DFT results

## crystalline NbTiC2 on amorphous ZrO2
DFT (r2SCAN) results
remark: a learned potential made the glass
metal work function after separation from the dielectric: 3.544 eV
unrelaxed interfacial separation energy per unit area: 1.626 J m-2

## crystalline Ti3TaC4/a-HfSiO4 gate stack, with 2 interfacial O atoms per nm²
DFT (r2SCAN) results
remark: a learned potential made the glass
metal work function after separation from the dielectric: 4.585 eV
unrelaxed interfacial separation energy per unit area: 2.138 J m-2

## crystalline Ta3NbN4/a-Al2O3 gate stack
DFT (r2SCAN) results
remark: a learned potential made the glass
metal work function after separation from the dielectric: 4.890 eV
unrelaxed interfacial separation energy per unit area: 1.151 J m-2

## crystalline NbZrN2/a-ZrO2 gate stack, with 7 interfacial O atoms per nm²
DFT (r2SCAN) results
remark: a learned potential made the glass
metal work function after separation from the dielectric: 5.417 eV

## Ag3Nb/a-HfO2 gate stack
DFT (r2SCAN) results
remark: a learned potential made the glass
metal work function after separation from the dielectric: 4.051 eV
unrelaxed interfacial separation energy per unit area: 0.780 J m-2

## largely disordered Y3Al on amorphous HfO2 with 4.5 O/nm² between them
DFT (r2SCAN) results
remark: a learned potential made the glass
metal work function after separation from the dielectric: 3.099 eV

## largely disordered Mg3Pt on amorphous HfO2 with 2 O/nm² between them
DFT (r2SCAN) results
remark: a learned potential made the glass
metal work function after separation from the dielectric: 3.598 eV
unrelaxed interfacial separation energy per unit area: 2.885 J m-2

## Pt3Lu on amorphous Al2O3
DFT (r2SCAN) results
remark: a learned potential made the glass
metal work function after separation from the dielectric: 4.078 eV
unrelaxed interfacial separation energy per unit area: 1.645 J m-2

## Al3Ru/a-Al2O3 gate stack
DFT (r2SCAN) results
remark: a learned potential made the glass
metal work function after separation from the dielectric: 4.096 eV
unrelaxed interfacial separation energy per unit area: 1.427 J m-2

## crystalline ScZrC2 on amorphous ZrO2 with 7 O/nm² between them
DFT (r2SCAN) results
remark: a learned potential made the glass
metal work function after separation from the dielectric: 5.690 eV

## crystalline Mo3Nb/a-ZrO2 gate stack, with 7 interfacial O atoms per nm²
DFT (r2SCAN) results
remark: a learned potential made the glass
metal work function after separation from the dielectric: 5.595 eV
unrelaxed interfacial separation energy per unit area: 3.061 J m-2

## crystalline MoNbC2/a-ZrO2 gate stack, with 2 interfacial O atoms per nm²
DFT (r2SCAN) results
remark: a learned potential made the glass
metal work function after separation from the dielectric: 4.931 eV
unrelaxed interfacial separation energy per unit area: 2.845 J m-2

## Ni/a-HfO2 gate stack
DFT (r2SCAN) results
remark: a learned potential made the glass
metal work function after separation from the dielectric: 4.343 eV
unrelaxed interfacial separation energy per unit area: 2.052 J m-2

## crystalline NbZr/a-HfO2 gate stack, with 4.5 interfacial O atoms per nm²
DFT (r2SCAN) results
remark: a learned potential made the glass
metal work function after separation from the dielectric: 4.201 eV
unrelaxed interfacial separation energy per unit area: 3.914 J m-2

## crystalline TiVN2/a-Al2O3 gate stack, with 4.5 interfacial O atoms per nm²
DFT (r2SCAN) results
remark: a learned potential made the glass
metal work function after separation from the dielectric: 5.840 eV

## crystalline Mo3ZrN4/a-HfO2 gate stack
DFT (r2SCAN) results
remark: a learned potential made the glass
metal work function after separation from the dielectric: 3.266 eV
unrelaxed interfacial separation energy per unit area: 2.329 J m-2

## crystalline HfTiN2/a-ZrO2 gate stack, with 7 interfacial O atoms per nm²
DFT (r2SCAN) results
remark: a learned potential made the glass
metal work function after separation from the dielectric: 5.349 eV

## crystalline Zr3Mg/a-HfSiO4 gate stack, with 7 interfacial O atoms per nm²
DFT (r2SCAN) results
remark: a learned potential made the glass
metal work function after separation from the dielectric: 3.447 eV
unrelaxed interfacial separation energy per unit area: 2.027 J m-2

## crystalline Ni3Nb/a-Al2O3 gate stack, with 4.5 interfacial O atoms per nm²
DFT (r2SCAN) results
remark: a learned potential made the glass
metal work function after separation from the dielectric: 5.055 eV
unrelaxed interfacial separation energy per unit area: 2.723 J m-2

## Ta3W/a-HfSiO4 gate stack
DFT (r2SCAN) results
remark: a learned potential made the glass
metal work function after separation from the dielectric: 3.901 eV
unrelaxed interfacial separation energy per unit area: 2.202 J m-2

## largely disordered MgY/a-Al2O3 gate stack, with 4.5 interfacial O atoms per nm²
DFT (r2SCAN) results
remark: a learned potential made the glass
metal work function after separation from the dielectric: 3.211 eV

## AgMg/a-HfO2 gate stack
DFT (r2SCAN) results
remark: a learned potential made the glass
metal work function after separation from the dielectric: 3.504 eV
unrelaxed interfacial separation energy per unit area: 1.955 J m-2

## crystalline Mo3Pt/a-Al2O3 gate stack, with 2 interfacial O atoms per nm²
DFT (r2SCAN) results
remark: a learned potential made the glass
metal work function after separation from the dielectric: 4.924 eV
unrelaxed interfacial separation energy per unit area: 2.243 J m-2

## Cu3Ru/a-ZrO2 gate stack
DFT (r2SCAN) results
remark: a learned potential made the glass
metal work function after separation from the dielectric: 4.206 eV
unrelaxed interfacial separation energy per unit area: 1.327 J m-2